Simulation summary

compound, space group, system, method, result
BaNdGaO4, P2_12_12_1, missing Nd atom, r2SCAN with HSE06 band edges, emission linewidth at 300 K for electron capture by the -2 charge state 0.72 eV
ilmenite CoMnO3, -, "(0001) face, Co-terminated, with 3 O beneath", r2SCAN+U, directionally averaged tensile surface stress -1.1 N/m
α-Al2O3, R-3c, Rh on Al's site, HSE06 hybrid DFT, (+2/+1) thermodynamic transition level above the valence band edge 0.30 eV; (+2/+1) thermodynamic transition level below the conduction band edge 7.79 eV; (+1/0) thermodynamic transition level above the valence band edge 1.55 eV; (+1/0) thermodynamic transition level below the conduction band edge 6.55 eV; (0/-1) thermodynamic transition level above the valence band edge 5.38 eV; (0/-1) thermodynamic transition level below the conduction band edge 2.72 eV
Sr3P4, Fdd2, "S-for-P substitution, Wyckoff 16b, (x, y, z) = (0.09, 0.17, 0.99)", r2SCAN+rVV10 with HSE06 band edges, (+1/0) thermodynamic transition level above the valence band edge 0.55 eV; (+1/0) thermodynamic transition level below the conduction band edge 0.95 eV; (0/-1) thermodynamic transition level above the valence band edge 0.94 eV; (0/-1) thermodynamic transition level below the conduction band edge 0.56 eV